Calculated properties

According to r²SCAN + spin-orbit coupling, tetragonal Cs2HgPdCl6 (I4/mmm) (remark: The undoped crystal's own electrons and holes change the coefficient by 10 μV/K or more up to 10¹⁸ per cm³ at 900 K, and the second set's often at heavier doping and lower temperature too. Those values hang on the gap, and on giving electrons and holes the same relaxation time. r2SCAN usually makes a gap too narrow. HSE06 gives these bands a gap of 2.15 eV) has an equilibrium electron-hole pair density of the undoped crystal at 600 K of 6e+15 cm^-3 and an equilibrium electron-hole pair density of the undoped crystal at 900 K of 4.2e+17 cm^-3. At the r²SCAN + spin-orbit coupling level, monoclinic Ca2ZnPN (P21/m) shows an equilibrium electron-hole pair density of the undoped crystal at 600 K of 1.4e+15 cm^-3 and an equilibrium electron-hole pair density of the undoped crystal at 900 K of 1.2e+17 cm^-3. According to HSE06 + spin-orbit coupling, tetragonal Ag3PO4 (I-42m) has an equilibrium electron-hole pair density of the undoped crystal at 900 K of 5e+15 cm^-3. At the HSE06 + spin-orbit coupling level, AlSnSe2 (I4/mcm) shows an equilibrium electron-hole pair density of the undoped crystal at 300 K of 1.4e+21 cm^-3, an equilibrium electron-hole pair density of the undoped crystal at 600 K of 1.4e+21 cm^-3 and an equilibrium electron-hole pair density of the undoped crystal at 900 K of 1.5e+21 cm^-3.